First-principles data

According to r²SCAN, an O vacancy (charge +1; the missing O was bonded to 1 In, 1 Ga and 2 Zn; nearest metals Ga at 1.8 Å, Zn at 1.9 Å, In at 2.5 Å, Zn at 2.8 Å and Ga at 3.6 Å) in amorphous InGaZnO4 cooled from the melt at 3 K/ps (remark: not checked against measurements; a learned potential made the glass; it may ionize in a larger cell; this form is never the stable one in HSE06) has an overall ESR hyperfine broadening from In, Ga and H nuclei (standard deviation σ) of 102.0 mT, a square root of the second central moment of the full EPR spectrum due to In, Ga and H hyperfine interactions without the nucleus contributing most of 30.7 mT and a spin delocalization (participation ratio, fraction of the ~170-atom cell) of 0.041.
At the r²SCAN level, an O vacancy (charge +1; the missing O was bonded to 2 In and 2 Ga; nearest metals Ga at 2.1 Å, In at 2.2 Å, In at 2.2 Å, Ga at 2.6 Å and Ga at 3.1 Å) in a-InGaO (In:Ga = 1:5) (remark: not checked against measurements; a learned potential made the glass; this form is never the stable one in HSE06) shows an overall ESR hyperfine broadening from In, Ga and H nuclei (standard deviation σ) of 247.0 mT, a square root of the second central moment of the full EPR spectrum due to In, Ga and H hyperfine interactions without the nucleus contributing most of 133.0 mT and a spin delocalization (participation ratio, fraction of the ~180-atom cell) of 0.069.
At the LAK on r²SCAN geometries level, an O vacancy (charge +1; the missing O was bonded to 3 In and 1 Ga; nearest metals In at 1.9 Å, In at 2.1 Å, Ga at 2.2 Å, In at 2.7 Å and Ga at 3.3 Å) in a-InGaO (In:Ga = 2:1) (remark: not checked against measurements; a learned potential made the glass; this form is never the stable one in HSE06) shows an overall ESR hyperfine broadening from In, Ga and H nuclei (standard deviation σ) of 375.2 mT, a square root of the second central moment of the full EPR spectrum due to In, Ga and H hyperfine interactions without the nucleus contributing most of 79.5 mT and a spin delocalization (participation ratio, fraction of the ~180-atom cell) of 0.043.
At the HSE06 on r²SCAN geometries level, an O vacancy (charge +1; the missing O was bonded to 1 In and 3 Zn; nearest metals Zn at 1.3 Å, Zn at 1.7 Å, Zn at 2.3 Å, In at 2.6 Å and Zn at 3.3 Å) in a-InZnO (In:Zn = 1:5) (remark: not checked against measurements; a learned potential made the glass; it may ionize in a larger cell; this form is never the stable one in HSE06) shows an overall ESR hyperfine broadening from In, Ga and H nuclei (standard deviation σ) of 9.4 mT, a square root of the second central moment of the full EPR spectrum due to In, Ga and H hyperfine interactions without the nucleus contributing most of 3.0 mT and a spin delocalization (participation ratio, fraction of the ~150-atom cell) of 0.063.